Calculated properties

DFT-r2SCAN predicts that an YAuO(100) slab [P4/nmm] (film 7.6 angstroms in thickness) has an electron affinity (EA) of 3.1 eV.
r²SCAN+rVV10 predicts that the (010) surface of Li3SbNi2O6 [C2/m] (8.9 Å film) has an electron affinity (EA) of 3.5 eV.
DFT-PBEsol predicts that a B4 magnesium sulfide(11-20) slab (film 14.1 angstroms in thickness) has an electron affinity (EA) of 3.1 eV.
DFT-r2SCAN gives a FeSbSe(010) slab [P2_1/c] (film 12.1 angstroms in thickness) an electron affinity (EA) of 4.6 eV.
DFT-r2SCAN gives a BaHAt(100) slab [P4/nmm] (film 7.1 angstroms in thickness) an electron affinity (EA) of 1.5 eV.
PBEsol+D3 predicts that a CdZn3Te4(11-20) slab [R3m] (film 4.4 angstroms in thickness) has an electron affinity (EA) of 3.0 eV.
DFT-PBEsol predicts that an In5PAs3Sb(100) slab [Imm2] (film 8.7 angstroms in thickness) has an electron affinity (EA) of 4.0 eV.
rVV10 predicts that an ultrathin sheet of orange mercuric iodide [I4_1/amd] (2-layer stack) has an electron affinity (EA) of 5.0 eV.
r²SCAN+D3(BJ) gives an ultrathin sheet of HfPt4S4Se6 [C2/m] (2-layer stack) an electron affinity (EA) of 4.8 eV.
r²SCAN+rVV10 predicts that a BeZnTe2(010) slab [Pmc2_1] (film 14.3 angstroms in thickness) has an electron affinity (EA) of 3.2 eV.
HSE03+SOC gives a Cs2NaVO4(010) slab [P2_1/m] (film 9.2 angstroms in thickness) an electron affinity (EA) of 1.3 eV.
DFT-HSE06 predicts that a Sr4SbTe2Cl(100) slab [I4/mmm] (film 13.0 angstroms in thickness) has an electron affinity (EA) of 2.2 eV.
DFT-r2SCAN predicts that a NaAlSe2(010) slab [C2/c] (film 13.2 angstroms in thickness) has an electron affinity (EA) of 2.8 eV.
DFT-PBEsol gives a TiMnO4(001) slab [P2/c] (film 9.7 angstroms in thickness) (remark: not the ground state) an electron affinity (EA) of 5.7 eV.
DFT-HSE06 gives a Ba2LaRhO6(110) slab [Fm-3m] (film 6.0 angstroms in thickness) an electron affinity (EA) of 2.8 eV.
r²SCAN+D3(BJ)-ATM predicts that the (101) surface of LaAgOSe [P4/nmm] (11.2 Å film) has an electron affinity (EA) of 1.6 eV.
DFT-r2SCAN gives a Na4GaI5(100) slab [C2/m] (film 19.7 angstroms in thickness) an electron affinity (EA) of 1.9 eV.
DFT-PBEsol gives the (11-20) surface of CaHgO2 [R-3m] (7.1 Å film) an electron affinity (EA) of 2.5 eV.
WC predicts that a dibarium silicide(001) slab [Pnma] (film 19.9 angstroms in thickness) has an electron affinity (EA) of 1.9 eV.
optB88-vdW predicts that the (100) surface of Li2O [P42/mnm] (10.7 Å film) has an electron affinity (EA) of 0.8 eV.
LAK predicts that the (110) surface of KBaSb [F-43m] (17.3 Å film) has an electron affinity (EA) of 2.1 eV.
HSEsol gives the (100) surface of RbAg2Cl3 [Immm] (8.5 Å film) an electron affinity (EA) of 3.2 eV.
DFT-PBEsol gives a La2YCu3O6(110) slab [C2/m] (film 10.8 angstroms in thickness) an electron affinity (EA) of 1.6 eV.
DFT (LDA) gives the (11-20) surface of BaCaS2 [P63/mmc] (10.4 Å film) an electron affinity (EA) of 2.1 eV.